First-principles data

LiSr3As2H in Pnma, orthorhombic by r2SCAN → average on-site IFC (Li) 50 N/m, average on-site IFC (Sr) 71 N/m, average on-site IFC (As) 74 N/m, average on-site IFC (H) 41 N/m
PrRh2Ge2 in I4/mmm, tetragonal by r2SCAN → average on-site IFC (Pr) 94 N/m, average on-site IFC (Rh) 183 N/m, average on-site IFC (Ge) 164 N/m
HgFe(SCN)4 in I-4, tetragonal by r2SCAN → average on-site IFC (Hg) 67 N/m, average on-site IFC (Fe) 201 N/m, average on-site IFC (C) 760 N/m, average on-site IFC (N) 631 N/m, average on-site IFC (S) 219 N/m
ZnFe(CO3)2 in P-1, triclinic by r²SCAN+U → average on-site IFC (Zn) 126 N/m, average on-site IFC (Fe) 155 N/m, average on-site IFC (C) 891 N/m, average on-site IFC (O) 402 N/m